Within r2SCAN+rVV10, WC (10-10) [P-6m2] deposited on Sr₂TiO₄ (001) [I4/mmm] is found to have a shortest distance across the interface of 2.83 angstrom and an interface dipole Δ of 1.72 eV. Within r2SCAN+rVV10, a Li (110) coating on Co2Si-type Ni₂Si (100) is found to have an equilibrium interfacial distance d0 of 1.41 angstrom. Within r2SCAN+rVV10 with HSE06 band edges, the GaGeTe (0001) [R-3m]/Li₂Te (111) [Fm-3m] heterojunction is found to have a valence band lineup (film measured from the substrate) of 0.05 eV and a conduction band lineup (film measured from the substrate) of -2.07 eV. F-43m BeS(110) on I-42d AgAlS2(101) was studied in r2SCAN+rVV10 with HSE06 band edges, where its valence band lineup (film measured from the substrate) equals -0.58 eV and its conduction band lineup (film measured from the substrate) equals 0.31 eV. P-3m1 Mg3Sb2(0001) on C2/m As2Te3(001) was studied in r2SCAN+rVV10 with HSE06 band edges, where its valence band lineup (film measured from the substrate) equals 0.23 eV and its conduction band lineup (film measured from the substrate) equals 0.08 eV. Within r2SCAN+rVV10, Cu₂SnTe₃ (010) [Imm2] deposited on Mg₃P₂ (110) [Ia-3] is found to have a shortest distance across the interface of 2.24 angstrom and an interface dipole Δ of 0.16 eV. Within r2SCAN+rVV10 with HSE06 band edges, the GaN (11-20) [P6₃mc]/Ta₃N₅ (110) [Cmcm] heterojunction is found to have a valence band lineup (film measured from the substrate) of 0.18 eV and a conduction band lineup (film measured from the substrate) of 1.15 eV. ZnF₂ (100) [P4₂/mnm] deposited on BP (110) [F-43m] was studied in r2SCAN+rVV10, where its interfacial work of separation equals 2.52 J/m^2, its shortest distance across the interface equals 1.47 angstrom and its interface dipole Δ equals -0.33 eV. Within r2SCAN+rVV10 with HSE06 band edges, monolayer SnS on Ru(11-20) (remark: the sheet didn't stay whole; this method failed a lab check: a barrier's change between two contacts, against spectra) is found to have an electron injection barrier of 0.688 eV and a hole injection barrier of 1.45 eV. P21/m HfTe3(001) on P63/m Nb3Se4(10-10) was studied in r2SCAN+rVV10, where its interfacial work of separation equals 0.95 J/m^2, its shortest distance across the interface equals 2.77 angstrom and its contact potential difference equals 1.55 eV. AlInAs₂ (112) [P-4m2] [zincblende (110)] deposited on CuAlTe₂ (110) [I-42d], lattice match 2 was studied in r2SCAN+rVV10, where its interfacial work of separation equals 1.28 J/m^2, its minimum film–substrate interatomic distance equals 2.35 angstrom and its interface dipole Δ equals -0.05 eV. Within r2SCAN+rVV10 with HSE06 band edges, Pnnm InS(010) on I4/mmm Sm2O2Te(101) (remark: 4f levels left out) is found to have a valence band lineup (film measured from the substrate) of -1.58 eV and a conduction band lineup (film measured from the substrate) of -1.72 eV. Within r2SCAN, the GaAs (001)/ScAs interface is found to have an energy per unit interface area of 0.91 J/m^2. Within r2SCAN+rVV10, LuMg (100) [Pm-3m] deposited on MoGe₂ (101) [Pnma] is found to have an interfacial work of separation of 3.61 J/m^2, a shortest distance across the interface of 2.54 angstrom and a contact potential difference of -1.46 eV. Within r2SCAN+rVV10, the InGaAs₂ (112) [P-4m2] [zincblende (110)]/AlGaAs₂ (112) [P-4m2] [zincblende (110)] heterojunction, lattice match 2 (remark: not checked against measurements) is found to have a valence band lineup (film measured from the substrate) of 0.36 eV and a conduction band lineup (film measured from the substrate) of -0.78 eV. Pt₅Se₄ (001) [P2₁/c] deposited on CaF₂ (110) [Fm-3m] was studied in r2SCAN+rVV10 (remark: this method failed a lab check: work of separation), where its interfacial work of separation equals 0.43 J/m^2. Within r2SCAN+rVV10, ZrRu (110) [Pm-3m] deposited on ZrS₂ (0001) [P-3m1] is found to have a shortest distance across the interface of 2.35 angstrom and an interface dipole Δ of -1.02 eV. CoSi₂(111)/Si(111) interface (type B) with Pd substituted for Co (1.95 × 10¹⁴ atoms per square centimeter) was studied in r2SCAN (remark: the contact is strongly strained; an idealized interface; this method failed its lab check), where its interstitial energy in the silicon interior with respect to the main interface site equals 1.09 eV, its energy of the substitutional solute in the first atomic layer on the Si side, relative to the primary interface site equals 0.10 eV, its E_rel (Co site, CoSi₂ atomic layer 2, main interface site = 0) equals 0.00 eV and its substitutional impurity energy on the cobalt site in the bulk region of CoSi₂, referenced to the principal interface site equals -0.56 eV. Within r2SCAN+rVV10, VB₂ (10-11) [P6/mmm] deposited on SrMg₂N₂ (0001) [P-3m1] (remark: this method failed a lab check: work of separation) is found to have an interfacial work of separation of 1.08 J/m^2. Within r2SCAN+rVV10 with HSE06 band edges, R-3m YOF(0001) on P63/mmc BN(0001) is found to have a valence band lineup (film measured from the substrate) of -0.86 eV and a conduction band lineup (film measured from the substrate) of 0.28 eV. Within r2SCAN+rVV10, Pt₂Si (100) [I4/mmm] deposited on Sr₂TiO₄ (001) [I4/mmm] (remark: this method failed a lab check: work of separation) is found to have an interfacial work of separation of 1.40 J/m^2. Within r2SCAN+rVV10 with HSE06 band edges, Mo(110) on LaGaO3(120) (orthorhombic perovskite structure) (remark: the interface didn't stay intact) is found to have an electron injection barrier of 1.79 eV. Rh(001) on SnO2(101) (rutile structure) was studied in r2SCAN+rVV10 with HSE06 band edges, where its electron injection barrier equals 0.24 eV. Within r2SCAN with HSE06 band edges, a crystalline Zr₃WN₄/amorphous HfO₂ stack, with 2 interfacial O atoms per nm² (remark: a learned potential made the glass; doubtful) is found to have a hole injection barrier of 4.147 eV.